First-principles data

According to binary-encounter-Bethe (BEB) theory on Hartree-Fock orbitals with an ωB97M-V threshold, gaseous W(NtBu)(NMe2) (name: (tert-butylimido)(dimethylamido)tungsten) (remark: not checked against measurements; its ionization threshold is unsure; Hartree-Fock's electronic state may differ from DFT's; a ground state's spin is unsure) has a total electron-impact ionization cross section at 50 eV of 24.0 Å², a total electron-impact ionization cross section at 70 eV of 25.4 Å², a total electron-impact ionization cross section at 100 eV of 24.7 Å², a total electron-impact ionization cross section at 200 eV of 19.7 Å², a total electron-impact ionization cross section at 500 eV of 11.5 Å² and a total electron-impact ionization cross section at 1000 eV of 7.00 Å².

At the binary-encounter-Bethe (BEB) theory on Hartree-Fock orbitals with an ωB97M-V threshold level, gaseous MoMe5 (name: pentamethylmolybdenum) (remark: not checked against measurements; Hartree-Fock's electronic state may differ from DFT's) shows a total electron-impact ionization cross section at 50 eV of 19.7 Å², a total electron-impact ionization cross section at 70 eV of 20.7 Å², a total electron-impact ionization cross section at 100 eV of 20.1 Å², a total electron-impact ionization cross section at 200 eV of 15.8 Å², a total electron-impact ionization cross section at 500 eV of 9.19 Å² and a total electron-impact ionization cross section at 1000 eV of 5.55 Å².

According to binary-encounter-Bethe (BEB) theory on Hartree-Fock orbitals with an ωB97M-V threshold, gaseous CaO (name: calcium monoxide) (remark: not checked against measurements) has a total electron-impact ionization cross section at 50 eV of 8.28 Å², a total electron-impact ionization cross section at 70 eV of 8.16 Å², a total electron-impact ionization cross section at 100 eV of 7.57 Å², a total electron-impact ionization cross section at 200 eV of 5.71 Å², a total electron-impact ionization cross section at 500 eV of 3.24 Å² and a total electron-impact ionization cross section at 1000 eV of 1.93 Å².

At the binary-encounter-Bethe (BEB) theory on Hartree-Fock orbitals with an ωB97M-V threshold level, gaseous AlMe(NCO) (name: (isocyanato)(methyl)aluminium) (remark: not checked against measurements) shows a total electron-impact ionization cross section at 50 eV of 9.42 Å², a total electron-impact ionization cross section at 70 eV of 9.99 Å², a total electron-impact ionization cross section at 100 eV of 9.75 Å², a total electron-impact ionization cross section at 200 eV of 7.80 Å², a total electron-impact ionization cross section at 500 eV of 4.62 Å² and a total electron-impact ionization cross section at 1000 eV of 2.81 Å².

According to binary-encounter-Bethe (BEB) theory on Hartree-Fock orbitals with an ωB97M-V threshold, gaseous Ir(acac)3 (name: tris(acetylacetonato)iridium) (remark: not checked against measurements; Hartree-Fock's electronic state may differ from DFT's) has a total electron-impact ionization cross section at 50 eV of 44.2 Å², a total electron-impact ionization cross section at 70 eV of 47.9 Å², a total electron-impact ionization cross section at 100 eV of 47.7 Å², a total electron-impact ionization cross section at 200 eV of 39.1 Å², a total electron-impact ionization cross section at 500 eV of 23.6 Å² and a total electron-impact ionization cross section at 1000 eV of 14.5 Å².

At the binary-encounter-Bethe (BEB) theory on Hartree-Fock orbitals with an ωB97M-V threshold level, gaseous Ga(NEtMe)2 (name: bis(ethylmethylamido)gallium) (remark: not checked against measurements) shows a total electron-impact ionization cross section at 50 eV of 22.1 Å², a total electron-impact ionization cross section at 70 eV of 23.5 Å², a total electron-impact ionization cross section at 100 eV of 23.0 Å², a total electron-impact ionization cross section at 200 eV of 18.5 Å², a total electron-impact ionization cross section at 500 eV of 11.1 Å² and a total electron-impact ionization cross section at 1000 eV of 6.81 Å².

According to binary-encounter-Bethe (BEB) theory on Hartree-Fock orbitals with an ωB97M-V threshold, gaseous Ir(C5Me5)(CO) (name: carbonyl(pentamethylcyclopentadienyl)iridium) (remark: not checked against measurements; Hartree-Fock's electronic state may differ from DFT's; a ground state's spin is unsure) has a total electron-impact ionization cross section at 50 eV of 29.5 Å², a total electron-impact ionization cross section at 70 eV of 31.5 Å², a total electron-impact ionization cross section at 100 eV of 30.9 Å², a total electron-impact ionization cross section at 200 eV of 24.8 Å², a total electron-impact ionization cross section at 500 eV of 14.7 Å² and a total electron-impact ionization cross section at 1000 eV of 8.95 Å².

At the binary-encounter-Bethe (BEB) theory on Hartree-Fock orbitals with an ωB97M-V threshold level, gaseous Ti(OiPr) (name: isopropoxotitanium) (remark: not checked against measurements; Hartree-Fock's electronic state may differ from DFT's; a ground state's spin is unsure) shows a total electron-impact ionization cross section at 50 eV of 13.2 Å², a total electron-impact ionization cross section at 70 eV of 13.9 Å², a total electron-impact ionization cross section at 100 eV of 13.5 Å², a total electron-impact ionization cross section at 200 eV of 10.8 Å², a total electron-impact ionization cross section at 500 eV of 6.44 Å² and a total electron-impact ionization cross section at 1000 eV of 3.93 Å².

At the binary-encounter-Bethe (BEB) theory on Hartree-Fock orbitals with an ωB97M-V threshold level, gaseous BH(AsH3) (name: (arsine)hydridoboron) (remark: not checked against measurements; a ground state's spin is unsure; a species has a lower, rearranged form) shows a total electron-impact ionization cross section at 50 eV of 7.93 Å², a total electron-impact ionization cross section at 70 eV of 7.88 Å², a total electron-impact ionization cross section at 100 eV of 7.26 Å², a total electron-impact ionization cross section at 200 eV of 5.32 Å², a total electron-impact ionization cross section at 500 eV of 2.94 Å² and a total electron-impact ionization cross section at 1000 eV of 1.74 Å².

At the binary-encounter-Bethe (BEB) theory on Hartree-Fock orbitals with an ωB97M-V threshold level, gaseous NbH (name: niobium monohydride) (remark: not checked against measurements; Hartree-Fock's electronic state may differ from DFT's) shows a total electron-impact ionization cross section at 50 eV of 6.98 Å², a total electron-impact ionization cross section at 70 eV of 6.83 Å², a total electron-impact ionization cross section at 100 eV of 6.29 Å², a total electron-impact ionization cross section at 200 eV of 4.71 Å², a total electron-impact ionization cross section at 500 eV of 2.67 Å² and a total electron-impact ionization cross section at 1000 eV of 1.60 Å².

At the binary-encounter-Bethe (BEB) theory on Hartree-Fock orbitals with an ωB97M-V threshold level, gaseous ZnH(NiPr2) (name: (diisopropylamido)hydridozinc) (remark: not checked against measurements) shows a total electron-impact ionization cross section at 50 eV of 19.6 Å², a total electron-impact ionization cross section at 70 eV of 21.0 Å², a total electron-impact ionization cross section at 100 eV of 20.7 Å², a total electron-impact ionization cross section at 200 eV of 16.8 Å², a total electron-impact ionization cross section at 500 eV of 10.2 Å² and a total electron-impact ionization cross section at 1000 eV of 6.29 Å².

According to binary-encounter-Bethe (BEB) theory on Hartree-Fock orbitals with an ωB97M-V threshold, gaseous NbO(OH)2 (name: dihydroxooxoniobium) (remark: not checked against measurements; Hartree-Fock's electronic state may differ from DFT's) has a total electron-impact ionization cross section at 50 eV of 7.85 Å², a total electron-impact ionization cross section at 70 eV of 8.74 Å², a total electron-impact ionization cross section at 100 eV of 8.93 Å², a total electron-impact ionization cross section at 200 eV of 7.64 Å², a total electron-impact ionization cross section at 500 eV of 4.77 Å² and a total electron-impact ionization cross section at 1000 eV of 2.97 Å².

According to binary-encounter-Bethe (BEB) theory on Hartree-Fock orbitals with an ωB97M-V threshold, gaseous BiMe (name: methylbismuth) (remark: not checked against measurements) has a total electron-impact ionization cross section at 50 eV of 8.89 Å², a total electron-impact ionization cross section at 70 eV of 8.65 Å², a total electron-impact ionization cross section at 100 eV of 7.85 Å², a total electron-impact ionization cross section at 200 eV of 5.67 Å², a total electron-impact ionization cross section at 500 eV of 3.11 Å² and a total electron-impact ionization cross section at 1000 eV of 1.83 Å².

At the binary-encounter-Bethe (BEB) theory on Hartree-Fock orbitals with an ωB97M-V threshold level, gaseous AlMe(OSiMe3) (name: methyl(trimethylsiloxo)aluminium) (remark: not checked against measurements) shows a total electron-impact ionization cross section at 50 eV of 18.2 Å², a total electron-impact ionization cross section at 70 eV of 19.1 Å², a total electron-impact ionization cross section at 100 eV of 18.4 Å², a total electron-impact ionization cross section at 200 eV of 14.4 Å², a total electron-impact ionization cross section at 500 eV of 8.32 Å² and a total electron-impact ionization cross section at 1000 eV of 5.01 Å².

According to binary-encounter-Bethe (BEB) theory on Hartree-Fock orbitals with an ωB97M-V threshold, gaseous Mn(allyl)2 (name: bis(allyl)manganese) (remark: not checked against measurements; Hartree-Fock's electronic state may differ from DFT's; a ground state's spin is unsure) has a total electron-impact ionization cross section at 50 eV of 17.0 Å², a total electron-impact ionization cross section at 70 eV of 18.0 Å², a total electron-impact ionization cross section at 100 eV of 17.6 Å², a total electron-impact ionization cross section at 200 eV of 14.2 Å², a total electron-impact ionization cross section at 500 eV of 8.51 Å² and a total electron-impact ionization cross section at 1000 eV of 5.21 Å².

According to binary-encounter-Bethe (BEB) theory on Hartree-Fock orbitals with an ωB97M-V threshold, gaseous MnCl(CO) (name: carbonylchloromanganese) (remark: not checked against measurements; Hartree-Fock's electronic state may differ from DFT's) has a total electron-impact ionization cross section at 50 eV of 8.23 Å², a total electron-impact ionization cross section at 70 eV of 8.84 Å², a total electron-impact ionization cross section at 100 eV of 8.79 Å², a total electron-impact ionization cross section at 200 eV of 7.31 Å², a total electron-impact ionization cross section at 500 eV of 4.52 Å² and a total electron-impact ionization cross section at 1000 eV of 2.81 Å².

According to binary-encounter-Bethe (BEB) theory on Hartree-Fock orbitals with an ωB97M-V threshold, gaseous BCl2(OH2) (name: aquadichloroboron) (remark: not checked against measurements) has a total electron-impact ionization cross section at 50 eV of 10.1 Å², a total electron-impact ionization cross section at 70 eV of 10.6 Å², a total electron-impact ionization cross section at 100 eV of 10.3 Å², a total electron-impact ionization cross section at 200 eV of 8.05 Å², a total electron-impact ionization cross section at 500 eV of 4.68 Å² and a total electron-impact ionization cross section at 1000 eV of 2.83 Å².

At the binary-encounter-Bethe (BEB) theory on Hartree-Fock orbitals with an ωB97M-V threshold level, gaseous Mg(OEt) (name: ethoxomagnesium) (remark: not checked against measurements) shows a total electron-impact ionization cross section at 50 eV of 9.90 Å², a total electron-impact ionization cross section at 70 eV of 10.2 Å², a total electron-impact ionization cross section at 100 eV of 9.79 Å², a total electron-impact ionization cross section at 200 eV of 7.64 Å², a total electron-impact ionization cross section at 500 eV of 4.44 Å² and a total electron-impact ionization cross section at 1000 eV of 2.68 Å².

At the binary-encounter-Bethe (BEB) theory on Hartree-Fock orbitals with an ωB97M-V threshold level, gaseous AlCl(NHtBu) (name: (tert-butylamido)chloroaluminium) (remark: not checked against measurements) shows a total electron-impact ionization cross section at 50 eV of 17.7 Å², a total electron-impact ionization cross section at 70 eV of 18.6 Å², a total electron-impact ionization cross section at 100 eV of 17.9 Å², a total electron-impact ionization cross section at 200 eV of 14.0 Å², a total electron-impact ionization cross section at 500 eV of 8.12 Å² and a total electron-impact ionization cross section at 1000 eV of 4.89 Å².

According to binary-encounter-Bethe (BEB) theory on Hartree-Fock orbitals with an ωB97M-V threshold, gaseous GeMe(NH2)2 (name: diamido(methyl)germanium) (remark: not checked against measurements) has a total electron-impact ionization cross section at 50 eV of 11.0 Å², a total electron-impact ionization cross section at 70 eV of 11.6 Å², a total electron-impact ionization cross section at 100 eV of 11.2 Å², a total electron-impact ionization cross section at 200 eV of 8.77 Å², a total electron-impact ionization cross section at 500 eV of 5.09 Å² and a total electron-impact ionization cross section at 1000 eV of 3.07 Å².

At the binary-encounter-Bethe (BEB) theory on Hartree-Fock orbitals with an ωB97M-V threshold level, gaseous Ir(CO)(PMe3) (name: carbonyl(trimethylphosphine)iridium) (remark: not checked against measurements; Hartree-Fock's electronic state may differ from DFT's) shows a total electron-impact ionization cross section at 50 eV of 20.3 Å², a total electron-impact ionization cross section at 70 eV of 21.3 Å², a total electron-impact ionization cross section at 100 eV of 20.7 Å², a total electron-impact ionization cross section at 200 eV of 16.5 Å², a total electron-impact ionization cross section at 500 eV of 9.74 Å² and a total electron-impact ionization cross section at 1000 eV of 5.91 Å².

According to binary-encounter-Bethe (BEB) theory on Hartree-Fock orbitals with an ωB97M-V threshold, gaseous FeCpH(CO) (name: carbonyl(cyclopentadienyl)hydridoiron) (remark: not checked against measurements; Hartree-Fock's electronic state may differ from DFT's) has a total electron-impact ionization cross section at 50 eV of 14.6 Å², a total electron-impact ionization cross section at 70 eV of 15.9 Å², a total electron-impact ionization cross section at 100 eV of 15.9 Å², a total electron-impact ionization cross section at 200 eV of 13.3 Å², a total electron-impact ionization cross section at 500 eV of 8.18 Å² and a total electron-impact ionization cross section at 1000 eV of 5.08 Å².

According to binary-encounter-Bethe (BEB) theory on Hartree-Fock orbitals with an ωB97M-V threshold, gaseous Bi(NMe2)3 (name: tris(dimethylamido)bismuth) (remark: not checked against measurements) has a total electron-impact ionization cross section at 50 eV of 27.1 Å², a total electron-impact ionization cross section at 70 eV of 28.6 Å², a total electron-impact ionization cross section at 100 eV of 27.7 Å², a total electron-impact ionization cross section at 200 eV of 21.7 Å², a total electron-impact ionization cross section at 500 eV of 12.7 Å² and a total electron-impact ionization cross section at 1000 eV of 7.64 Å².

According to binary-encounter-Bethe (BEB) theory on Hartree-Fock orbitals with an ωB97M-V threshold, gaseous Si(NC4H8) (name: (pyrrolidino)silicon) (remark: not checked against measurements) has a total electron-impact ionization cross section at 50 eV of 15.2 Å², a total electron-impact ionization cross section at 70 eV of 15.7 Å², a total electron-impact ionization cross section at 100 eV of 15.0 Å², a total electron-impact ionization cross section at 200 eV of 11.6 Å², a total electron-impact ionization cross section at 500 eV of 6.71 Å² and a total electron-impact ionization cross section at 1000 eV of 4.04 Å².